DFT results

Ni3CoO4 in R-3m
functional: HSE06
formation enthalpy: -1.5 eV per atom